First-principles data

formula	symmetry	system	lab value	functional	remark	result
(010) RbSiN2H surface	Cmce	-	-	r²SCAN+rVV10	-	valence band maximum below the vacuum level 1.75 eV
ZrNI	R-3m	-	-	HSE06	-	calculated minimum vertical gap between the valence and conduction bands 2.75 eV
AlInP2 (0.95 µm, 1e15 cm⁻³ doping)	-	-	-	VASP (PBE)	-	breakdown voltage (BV) 56.2 V; log10 of the tunneling current density at breakdown -15.7 A/cm²; electron drift velocity vd at breakdown 0.639 10⁷ cm/s; electric field at αp = 10⁴ cm⁻¹ 0.617 MV/cm
FeRuP	Pnma	-	-	r2SCAN	-	enthalpy of formation -0.39 eV per atom
YCBr	C2/m	-	-	r²SCAN+D4	-	enthalpy of formation -1.30 eV per atom
CuAlTe2	P-4m2	-	-	HSE06+D3	-	enthalpy of formation -0.40 eV per atom
NaNi2P2	I4/mmm	(103) surface, no spin	-	PBE	-	E_vac − EF 3.81 eV
TlLaO2	P-3m1	-	-	r2SCAN	-	mass per unit volume 7.91 g/cm³; decomposition energy (negative if stable) 13 meV per atom; energy of cohesion 5.46 eV per atom
(210) antiperovskite Li3OCl surface	-	-	-	r²SCAN+rVV10	-	specific surface energy 0.82 J m-2
CaPb3	Pm-3m	-	-	PBE	-	net spin moment 0.00 μ_B/atom
SrCo2Ge2	I4/mmm	-	-	PBE	-	net spin moment 0.00 μ_B/atom
Ba2Cu7S6	Amm2	-	-	r2SCAN	-	calculated band gap 0.00 eV
BaSiO3	R-3m	-	-	r2SCAN	-	hole self-trapping energy 0.55 eV; self-trapped hole level depth 1.99 eV
LiSc2CCl2	P-3m1	face: (0 0 1)	-	r2SCAN	-	contribution of {0001} to the surface area of the equilibrium crystal shape (ECS) 34 %
La2RuIr	I4/mmm	(100) surface	-	r²SCAN+rVV10	-	specific surface energy 1.00 J m-2
In3SnBr5	P2_1/m	-	-	TASK	-	TASK-calculated energy separation between the lowest direct gap and the fundamental gap 0.37 eV
(001) CaCuN surface	P4_2/mmc	-	-	r²SCAN+rVV10	may be polar	specific surface energy 2.03 J m-2
TiN: the TiN(001) surface with 1 Cl, 1 O and 1 Ti added, structure 97d19c	-	-	-	our DFT code (PBEsol)	-	E − E_start -1.09 eV
Pr4Zn2P2O5	P6_3mc	-	-	r2SCAN	4f moments left out	net spin moment 0.00 μ_B/atom
antiperovskite La3AlN	Pm-3m	(110) surface	-	r²SCAN+rVV10	-	specific surface energy 1.14 J m-2
(101) Ca3Si4 surface	Immm	-	-	r2SCAN	-	specific surface energy 0.65 J m-2
ZrO2: monoclinic ZrO2 with 2 C and 1 Y added, and 1 Zr removed, in charge state −1, structure 8b97b2	-	-	-	r2SCAN	-	E − E_start -0.33 eV
Si2O(PO4)2	R-3m	-	-	r2SCAN	-	mean atomic volume 13.8 Å³ per atom
NbOF3	Cmcm	(100) surface	-	r²SCAN+rVV10	-	specific surface energy 0.22 J m-2
Cr³⁺-activated Cs2LiScF6 under 1 GPa	-	-	-	VASP and PySCF (embedded CASSCF)	-	⁴T_2 absorption energy 1.728 eV; Stokes shift of the ⁴T_2 emission 0.365 eV; photon energy of the emitted light 1.363 eV
Tl2BiCu3Se4	P-1	-	-	HSE06	-	calculated band gap 0.72 eV
ThBrF3	Pnma	-	-	r²SCAN+rVV10	-	enthalpy of formation -3.83 eV per atom
Br on strained Si(111) (ε = −3%)	-	-	-	our DFT code (LDA)	counted from the hydrogen-terminated face	surface stress change -0.658 N/m
NiPdO4	P2/c	-	-	r2SCAN	-	enthalpy of formation -0.63 eV per atom
ScAu4	I4/m	-	-	r²SCAN+rVV10	-	mass per unit volume 15.87 g/cm³; decomposition energy (negative if stable) -39 meV per atom; energy of cohesion 4.48 eV per atom; Fermi-level density of states 0.28 per eV per atom
Ca3Al2Si6	P-3m1	-	-	r2SCAN	-	mean atomic volume 21.2 Å³ per atom
ilmenite NaSbO3	R-3	-	density 4.82 g/cm³ (brizziite, specific gravity)	r2SCAN	-	mass per unit volume 4.94 g/cm³; decomposition energy (negative if stable) -86 meV per atom; energy of cohesion 4.22 eV per atom